First-principles data

monoclinic HfO2 [P21/c], interstitial F next to interstitial H, charge +1, spin 1/2, about C1 symmetry, nucleus: Hf with 7 O at 2.05 to 2.32 Å and 1 F at 2.22 Å, 2.21 Å from the atom with the most spin | PBEsol on HSE06 geometries (remark: the isotropic part lacks core polarization) | isotropic component of the ¹⁷⁷Hf hyperfine tensor -7.09 MHz | ¹⁷⁷Hf anisotropic hyperfine parameter b (A∥ = a + 2b) 0.93 MHz